Computed values

[DFT (PBEsol)] trigonal ordered Cd0.875Hg0.125S (P3m1, #156): ΔE_f = -0.59 eV atom⁻¹
[DFT-LDA] YHfInAl (P4mm): ΔE_f = -0.38 eV atom⁻¹
[OFR2] In2GaNSb2 (P3m1) (remark: doubtful: it includes the strain energy of another functional's geometry): ΔE_f = 0.10 eV atom⁻¹
[SevenNet-l3i5 (machine-learned potential)] tetragonal AgSbF4 (P4/mmm, #123): ΔE_f = -1.88 eV atom⁻¹
[DFT (PBEsol)] trigonal Mg4GeSiO8 (P3m1, #156): ΔE_f = -2.58 eV atom⁻¹
[DFT (r2SCAN)] rhombohedral Sc2YAlO6 (R-3, #148): ΔE_f = -3.58 eV atom⁻¹
[AM05] tetragonal Nb2Pd (I4/mcm, #140) (remark: doubtful: it includes the strain energy of another functional's geometry): ΔE_f = -0.08 eV atom⁻¹
[WC] NiSb2 (Pnnm) (remark: doubtful: it includes the strain energy of another functional's geometry): ΔE_f = -0.23 eV atom⁻¹; vs observed: formation enthalpy -74.1 kJ/mol (ε)